Calculated properties

In₄GaAs₄Sb (11-20) in R3m, 8.6 Å film by LAK (remark: doubtful: it includes the strain energy of another functional's geometry) → surface energy per unit area 0.55 J/m2